Computed values

crystal, theory, remark, result
Fm-3m PbF2(111) on P-3m1 ZrS2(0001), r2SCAN+rVV10 with HSE06 band edges, -, hole barrier from PbF2 into ZrS2 -0.25 eV
"P21/c ZrO2(110) on P63/mmc Ti(10-10), which rearranged", r2SCAN+rVV10, this method missed its lab check, "film material's bulk k-value (static, out-of-plane) 21.6; clamped-ion bulk permittivity of the film material in the film thickness direction 5.01"
GaN with a Ca0.8Ta0.2O1.3 overlayer, dielectric-dependent PBE0, a learned potential made the glass, calculated gate dielectric bandgap 5.489 eV
Ta3Au deposited on α-Ga2O3 (11-20), r2SCAN meta-GGA, -, specific interface energy γi -2.02 J/m2
Re3B on InP(001), r2SCAN with HSE06 band edges, this method failed its lab check, ΦBn 0.44 eV; ΦBp 0.90 eV
largely disordered Be3Pd on amorphous HfO2 with 7 O/nm² between them, r2SCAN meta-GGA, a learned potential made the glass; this method failed its lab check, effective work function (EWF) 3.519 eV
vertical MoSi2N4/PtTeS heterostructure of monolayers, HSE06 with r2SCAN's spin-orbit shift, -, calculated Eg(PtTeS) 1.230 eV; calculated Eg(MoSi2N4) 2.396 eV
R-3m GaGeTe(0001) on P-421m BaSe3(100), r2SCAN+rVV10 with HSE06 band edges, -, hole barrier from GaGeTe into BaSe3 0.95 eV; electron barrier from BaSe3 into GaGeTe -0.10 eV
Cu (111) on Pd2Si (10−11), r2SCAN+rVV10, -, "work of separation 2.77 J/m2; min(W_sep, 2γ_metal) 2.77 J/m2; contact angle 60 deg; interface spacing 1.74 Å"
Pnma Ru4Si3(010) on P6322 BaAl2O4(10-10), r2SCAN+rVV10, this method failed a lab check: work of separation, work of separation 1.47 J/m2
3C-SiC with an Al0.7Y0.3O1.5 overlayer, r2SCAN with hybrid band edges, a learned potential made the glass; this method failed its lab check, ΔEc (barrier for electrons) 2.552 eV; ΔEv (barrier for holes) 1.806 eV
CuAu (101) on 4H-type SiC (11−20), r2SCAN+rVV10, -, interface spacing 2.05 Å
fcc Co (100) deposited on rhombohedral Sr3P2O8 (01-15), r2SCAN+rVV10, this method failed a lab check: work of separation, work of separation 1.03 J/m2
AlAs1−xSbx (x = 0.875)/ZnxMg1−xTe (x = 0.5625) heterojunction (substrate: Zn0.5625Mg0.4375Te(110)), HSE06 with spin–orbit coupling, -, hole barrier from AlAs0.125Sb0.875 into Zn0.5625Mg0.4375Te 0.847 eV; calculated Eg(AlAs0.125Sb0.875) 1.351 eV; calculated Eg(Zn0.5625Mg0.4375Te) 2.340 eV
C49 HfGe2 (021) deposited on monoclinic BaTi2O5 (001), r2SCAN+rVV10, -, smallest cross-interface atomic separation 2.02 Å; interface dipole (ID) 2.56 eV
orthorhombic Sn2S3 (101) deposited on tetragonal Ga2AsP (100) [zincblende (110)], r2SCAN+rVV10, -, work of separation 0.30 J/m2; smallest cross-interface atomic separation 2.65 Å; interface dipole (ID) -0.62 eV